Calculated properties

1. amorphous Sc50Ta50 oxide: r2SCAN+rVV10 (remark: a learned potential made the glass; this method failed its lab check; its conductivities tend to be low) Allen–Feldman κ at 600 K 1.07 W/(m K)
2. silicon barium oxide glass (Si0.62Ba0.38O1.62): r2SCAN+rVV10 (remark: a learned potential made the glass; this method failed its lab check; its conductivities tend to be low) Allen–Feldman κ at 100 K 0.307 W/(m K), Allen–Feldman κ at 150 K 0.390 W/(m K), Allen–Feldman κ at 200 K 0.447 W/(m K), Allen–Feldman κ at 250 K 0.489 W/(m K), Allen–Feldman κ at 400 K 0.567 W/(m K), Allen–Feldman κ at 500 K 0.595 W/(m K)
3. niobium lanthanum oxide glass (Nb0.57La0.43O2.07): r2SCAN+rVV10 (remark: a learned potential made the glass; this method failed its lab check; its conductivities tend to be low) Allen–Feldman κ at 100 K 0.374 W/(m K), Allen–Feldman κ at 150 K 0.494 W/(m K), Allen–Feldman κ at 200 K 0.578 W/(m K), Allen–Feldman κ at 250 K 0.638 W/(m K), Allen–Feldman κ at 400 K 0.737 W/(m K), Allen–Feldman κ at 500 K 0.768 W/(m K)
4. hafnium scandium aluminum lanthanum oxide glass (Hf0.48Sc0.23Al0.19La0.1O1.74): r2SCAN+rVV10 (remark: a learned potential made the glass; this method failed its lab check; its conductivities tend to be low) Allen–Feldman κ at 100 K 0.390 W/(m K), Allen–Feldman κ at 150 K 0.557 W/(m K), Allen–Feldman κ at 200 K 0.685 W/(m K), Allen–Feldman κ at 250 K 0.778 W/(m K), Allen–Feldman κ at 400 K 0.928 W/(m K), Allen–Feldman κ at 500 K 0.975 W/(m K)
5. amorphous La44Hf28Sr28 oxide: r2SCAN+rVV10 (remark: a learned potential made the glass; this method failed its lab check; its conductivities tend to be low) Allen–Feldman κ at 600 K 0.777 W/(m K)
6. amorphous As39Ge30Se31: r2SCAN+rVV10 (remark: a learned potential made the glass; this method failed its lab check; its conductivities tend to be low) Allen–Feldman κ at 600 K 0.187 W/(m K)
7. hafnium titanium silicon aluminum oxide glass (Hf0.42Ti0.24Si0.19Al0.15O1.925): r2SCAN+rVV10 (remark: a learned potential made the glass; this method failed its lab check; its conductivities tend to be low) Allen–Feldman κ at 100 K 0.368 W/(m K), Allen–Feldman κ at 150 K 0.525 W/(m K), Allen–Feldman κ at 200 K 0.646 W/(m K), Allen–Feldman κ at 250 K 0.736 W/(m K), Allen–Feldman κ at 400 K 0.891 W/(m K), Allen–Feldman κ at 500 K 0.942 W/(m K)
8. zinc germanium gallium oxide glass (Zn0.48Ge0.3Ga0.22O1.41): r2SCAN+rVV10 (remark: a learned potential made the glass; this method failed its lab check; its conductivities tend to be low) Allen–Feldman κ at 600 K 0.808 W/(m K)
9. titanium lanthanum silicon hafnium oxide glass (Ti0.44La0.22Si0.2Hf0.14O1.89): r2SCAN+rVV10 (remark: a learned potential made the glass; this method failed its lab check; its conductivities tend to be low) Allen–Feldman κ at 600 K 0.914 W/(m K)
10. Si23.7Al13.9O50.5N11.9 glass: r2SCAN+rVV10 (remark: a learned potential made the glass; this method failed its lab check; its conductivities tend to be low) Allen–Feldman κ at 600 K 1.33 W/(m K)
11. Si24.9Al14.6O38.1N22.4 glass: r2SCAN+rVV10 (remark: a learned potential made the glass; this method failed its lab check; its conductivities tend to be low) Allen–Feldman κ at 600 K 1.53 W/(m K)
12. silicon barium oxide glass (Si0.71Ba0.29O1.71): r2SCAN+rVV10 (remark: a learned potential made the glass; this method failed its lab check; its conductivities tend to be low) Allen–Feldman κ at 100 K 0.328 W/(m K), Allen–Feldman κ at 150 K 0.430 W/(m K), Allen–Feldman κ at 200 K 0.503 W/(m K), Allen–Feldman κ at 250 K 0.557 W/(m K), Allen–Feldman κ at 400 K 0.656 W/(m K), Allen–Feldman κ at 500 K 0.693 W/(m K)
13. Ge-Te-Sb-Se glass (28 at.% Te, 26 at.% Sb and 14 at.% Se, balance Ge): r2SCAN+rVV10 (remark: a learned potential made the glass; this method failed its lab check; its conductivities tend to be low) Allen–Feldman κ at 600 K 0.161 W/(m K)
14. Se-Ga-Ge glass (29 at.% Ga and 13 at.% Ge, balance Se): r2SCAN+rVV10 (remark: a learned potential made the glass; this method failed its lab check; its conductivities tend to be low) Allen–Feldman κ at 600 K 0.228 W/(m K)
15. Te-Ge-Se-Ag glass (26 at.% Ge, 24 at.% Se and 7 at.% Ag, balance Te): r2SCAN+rVV10 (remark: a learned potential made the glass; this method failed its lab check; its conductivities tend to be low) Allen–Feldman κ at 100 K 0.137 W/(m K), Allen–Feldman κ at 150 K 0.143 W/(m K), Allen–Feldman κ at 200 K 0.145 W/(m K), Allen–Feldman κ at 250 K 0.146 W/(m K), Allen–Feldman κ at 400 K 0.147 W/(m K), Allen–Feldman κ at 500 K 0.147 W/(m K)
16. Te-Se-As glass (30 at.% Se and 11 at.% As, balance Te): r2SCAN+rVV10 (remark: a learned potential made the glass; this method failed its lab check; its conductivities tend to be low) Allen–Feldman κ at 600 K 0.131 W/(m K)